Simulation summary

amorphous InGaZnO4 of low density (4.75 g/cm³), O atom (neighbours Zn at 1.85 Å (which has 3 O), In at 2.08 Å (6 O), In at 2.12 Å (5 O); 2.79 Å from the defect) at interstitial H (charge 0; as H on metal; nearest metals Zn at 1.7 Å, Ga at 2.0 Å, Zn at 3.3 Å, Zn at 3.7 Å and In at 3.7 Å) | HSE06 on r²SCAN geometries (remark: a learned potential made the glass; the structure isn't a minimum in HSE06; this form is never the stable one in HSE06) | net s spin on the atom (in its PAW sphere): 0.003 electrons | net p spin on the atom (in its PAW sphere): 0.097 electrons